Simulation summary

1. tetragonal Al1 Mg30 O32 Ti1 [P4/mmm]: r2SCAN+U spin splitting between the valence band edges 5.24 eV, energy separation between the spin-up and spin-down conduction band minima 0.11 eV
2. monoclinic Ba1 Mo4 O16 Yb2 [C2/c]: r2SCAN spin splitting between the valence band edges 0.04 eV, energy separation between the spin-up and spin-down conduction band minima 2.77 eV
3. monoclinic Ce1 Cl1 O3 Ti1 [C2/m]: r2SCAN+U spin splitting between the valence band edges 2.87 eV, energy separation between the spin-up and spin-down conduction band minima 0.03 eV
4. monoclinic I6 Na1 Ti2 [C2]: r2SCAN+U+rVV10 spin splitting between the valence band edges 1.22 eV, energy separation between the spin-up and spin-down conduction band minima 0.96 eV
5. monoclinic K1 N3 O11 Pu1 [C2/c]: r2SCAN+U spin splitting between the valence band edges 0.10 eV, energy separation between the spin-up and spin-down conduction band minima 0.41 eV
6. triclinic La3 Mo2 O10 [P1]: r2SCAN+U spin splitting between the valence band edges 1.89 eV, energy separation between the spin-up and spin-down conduction band minima 0.04 eV
7. monoclinic Cu1 Li1 Na3 O6 Te1 [C2]: r2SCAN+U spin splitting between the valence band edges 0.15 eV, energy separation between the spin-up and spin-down conduction band minima 0.77 eV
8. Sr2CrNpS6 [P21/c]: r2SCAN spin splitting between the valence band edges 0.53 eV, energy separation between the spin-up and spin-down conduction band minima 1.03 eV
9. rhombohedral Br6 Ce1 In2 K1 [R3]: r2SCAN+U spin splitting between the valence band edges 0.24 eV, energy separation between the spin-up and spin-down conduction band minima 0.85 eV
10. orthorhombic Ag1 Cs2 F4 [Cmce]: r2SCAN spin splitting between the valence band edges 0.50 eV, energy separation between the spin-up and spin-down conduction band minima 3.45 eV
11. monoclinic Ca1 Na2 O4 U1 [P2/m]: r2SCAN+U spin splitting between the valence band edges 2.81 eV, energy separation between the spin-up and spin-down conduction band minima 0.28 eV
12. rhombohedral Ce3 K4 La1 S8 [R-3m]: r2SCAN+rVV10 spin splitting between the valence band edges 2.06 eV, energy separation between the spin-up and spin-down conduction band minima 0.12 eV
13. monoclinic Cl6 Cr1 Ti1 Tl1 [C2/c]: r2SCAN+U+rVV10 spin splitting between the valence band edges 1.68 eV, energy separation between the spin-up and spin-down conduction band minima 0.62 eV
14. cubic Al1 Hf1 Rh1 V1 [F-43m]: r2SCAN spin splitting between the valence band edges 0.44 eV, energy separation between the spin-up and spin-down conduction band minima 0.24 eV
15. orthorhombic Bi3 Mn1 O6 [Cmc21]: r2SCAN+U spin splitting between the valence band edges 0.55 eV, energy separation between the spin-up and spin-down conduction band minima 1.49 eV
16. triclinic Cl5 In1 K1 Pu1 [P-1]: r2SCAN+U spin splitting between the valence band edges 0.60 eV, energy separation between the spin-up and spin-down conduction band minima 1.55 eV
17. monoclinic Br3 Eu5 O10 Se2 [C2/m]: r2SCAN spin splitting between the valence band edges 0.36 eV, energy separation between the spin-up and spin-down conduction band minima 3.80 eV
18. rhombohedral Be2 Cs1 F8 Mo1 [R-3]: r2SCAN+U spin splitting between the valence band edges 2.01 eV, energy separation between the spin-up and spin-down conduction band minima 0.14 eV
19. monoclinic Cr1 Li1 P2 Se6 [C2]: r2SCAN+rVV10 spin splitting between the valence band edges 0.34 eV, energy separation between the spin-up and spin-down conduction band minima 0.27 eV
20. monoclinic Cr1 Mn2 O12 P3 [C2/c]: r2SCAN+U spin splitting between the valence band edges 0.03 eV, energy separation between the spin-up and spin-down conduction band minima 0.10 eV
21. orthorhombic F19 Fe10 O1 [Amm2]: r2SCAN+U spin splitting between the valence band edges 0.18 eV, energy separation between the spin-up and spin-down conduction band minima 2.00 eV
22. triclinic Fe9 O10 [P-1]: r2SCAN+U spin splitting between the valence band edges 0.10 eV, energy separation between the spin-up and spin-down conduction band minima 0.99 eV
23. tetragonal Cl7 Cs3 Nb1 [P4/mbm]: r2SCAN+rVV10 spin splitting between the valence band edges 1.77 eV, energy separation between the spin-up and spin-down conduction band minima 0.45 eV
24. monoclinic C12H12CoN10O2S2 [P21/c]: r2SCAN+rVV10 spin splitting between the valence band edges 0.68 eV, energy separation between the spin-up and spin-down conduction band minima 0.01 eV